Simulation summary

[PBEsol] CaCu3B2 [P6/mmm, #191]: ρλ figure of merit for c-axis transport = 7.537 10⁻¹⁶ Ω m²